First-principles data

Task: estimate the r²SCAN+rVV10 result for a freestanding corundum-type Ga2O3 (α phase, R-3c) nanosheet with (10-10) faces and a thickness of 10 cation layers (planes indexed using lattice constants 5.0, 5.0, 13.4 Å, after adsorption of 7 H2O on each face of the 67 Å² cell) (remark: not checked against measurements; some molecules are loosely bound and turn easily; sensitive to the arrangement of H).
Answer: average bond distance in metal layer 1 counting from the face with the higher vacuum energy 1.977 Å, average bond distance in metal layer 2 counting from the face with the higher vacuum energy 1.979 Å, average bond distance in metal layer 3 counting from the face with the higher vacuum energy 1.983 Å, average bond distance in metal layer 4 counting from the face with the higher vacuum energy 1.983 Å, average bond distance in metal layer 5 counting from the face with the higher vacuum energy 1.983 Å and average bond distance in metal layer 6 counting from the face with the higher vacuum energy 1.983 Å